DFT results

LiCoF4 (#14), -1% uniaxial strain along [100] by RPBE (remark: not the ground state) -> magnetic moment 0.7 μB/atom